Simulation summary

C₁₃H₁₀N₄O₅ (C2), 1 GPa by HSE06+D3(BJ) (remark: doubtful) => electron effective mass 2.93 electron masses
C₉H₉ClO₃ (P2₁), 2 GPa by LDA (remark: doubtful: the k-points may have missed a band edge, or a crossing of bands) => electron effective mass 5.76 electron masses
MoCl₆ (P3̄1m), 1 GPa by r2SCAN+D3(BJ) => electron effective mass 0.91 electron masses
Li₆PO₅I (F4̄3m), +2% (001) biaxial strain by PBEsol => electron effective mass 0.51 electron masses
SrMgSn2O6 (R3) by PBEsol => electron effective mass 0.30 electron masses
CO2 (P42/mnm), at 1.5 GPa by HSE06+D3 => electron effective mass 0.71 electron masses
AgNa₂F₃ (P3̄m1) by rSCAN => electron effective mass 0.74 electron masses
Cs2CdPH (P21/m) by r2SCAN (remark: doubtful) => electron effective mass 0.45 electron masses
Cd4Mg3ZnS2Te6 (Cm), +3% shear strain between [010] and [100] by r2SCAN => electron effective mass 0.16 electron masses
benzene I (C₆H₆), +2.25% (010) biaxial strain by r2SCAN+D3(BJ) => electron effective mass 1.80 electron masses
SnY4S7 (P-3m1) by GLLB-SC => electron effective mass 0.49 electron masses
SnTl₂SeTe (P2₁/m) by r2SCAN => electron effective mass 0.20 electron masses
TlKO (C2/m), uniaxial strain ε = +0.8% along [100] by GLLB-SC => electron effective mass 0.50 electron masses
SbIn₃Te₆ (P2₁/m) by PBEsol => electron effective mass 0.19 electron masses
SnHf₄S₆Se₄ (P3m1), 0.5 GPa by rev-vdW-DF2 => electron effective mass 0.51 electron masses
C₇H₅IO₂ (P2₁) by MS-PBEl => electron effective mass 4.38 electron masses
K2CdSnCl6 (R3), on the lattice of K2CdSnBr6 by PBEsol => electron effective mass 0.43 electron masses
Be3ZnS2Te2 (P3m1) by PBEsol (remark: doubtful) => electron effective mass 0.30 electron masses
Mg₂BaSi₂O₇ (C2/c), uniaxial strain ε = -1% along [100] by r2SCAN+D3(BJ)-ATM+SOC => electron effective mass 0.43 electron masses
C₄Cl₃CoO₄Pb (R3) by HSE06+D3 => electron effective mass 2.66 electron masses
Nb₂BiInO₈ (I4̄) by r2SCAN => electron effective mass 1.12 electron masses
rhombohedral BiAlO3 (R3c) by MS2 => electron effective mass 0.36 electron masses
2H-tungsten telluride (P6₃/mmc) by TM => electron effective mass 0.44 electron masses
Mg₂SiS₄ (P3̄m1), uniaxial strain ε = -2% along [112̄0] by r2SCAN+D3(BJ) => electron effective mass 0.34 electron masses
InGaN2 (P-3m1), on the lattice of InAlN2 by HISS => electron effective mass 0.18 electron masses
C₄H₆N₄O₃S₂ (P1̄), 6 GPa by r2SCAN+D3(BJ)-ATM => electron effective mass 2.37 electron masses
C8H7SbO2 (P21) by HSE06+D3(BJ) => electron effective mass 1.86 electron masses
CH₇P₇O₄ (Pc), +1% (100) biaxial strain by rVV10 => electron effective mass 2.44 electron masses
BaP₂O₄H₄ (Ccce), uniaxial strain ε = -1% along [001] by rev-vdW-DF2 => electron effective mass 0.74 electron masses
ordered Hg₀.₂₅Zn₀.₇₅S (P3m1), +2% (0001) biaxial strain by TASK => electron effective mass 0.23 electron masses
Tl₂K₃Br₅ (I4/mmm) by MS0 => electron effective mass 0.41 electron masses
LaAu2InO4 (C2/m) by optPBE-vdW => electron effective mass 0.43 electron masses